Simulation summary

Formula; Space group; System; Method; Result
Co₂Ni; -; (001) thin film, thickness ≈ 10 Å, indexed as {100} in the underlying cubic cell; DFT-PBEsol; computed band gap 0.00 eV
Mg₅Ga₂; C2/c; (001) slab, t_film = 11.3 Å; hybrid DFT (HSE06); density of states within about 0.2 eV of the Fermi level 0.331 states/eV per atom
HfTi₂TaN₄; P3m1; Nb on the Ta site (Nb_Ta) (site 2 of 2), 16.7% Nb doping; DFT-PBEsol; density of states within about 0.4 eV of the Fermi level 0.365 states/eV per atom
VPtB; Cmcm; -; DFT-PBEsol; elastic Debye temperature 420.3 K
TaPd₉Ga₂; P4/mmm; -; r2SCAN+SOC; density of states within about 0.4 eV of the Fermi level 0.428 states/eV per atom
Bi₈O₈TeS₃; C2/m; -; DFT (r2SCAN); "hole mass (harmonic mean over directions) 0.484 m_e; energy of mixing from Bi2O2S and Bi2O2Te in the Pnnm structure 12.66 meV/atom"
Ti₂TaCo₃; Imma; (001) slab, t_film = 11.8 Å; hybrid DFT (HSE06); work function 4.50 eV
Tl₃ClBr₂; Immm; (001) slab, t_film = 13.7 Å; DFT (LDA); computed smallest direct gap 2.523 eV